compound  space group  method  average volume per atom [Å3/atom]
Hf2TaWN2  P4mm  DFT (PBEsol)  14.0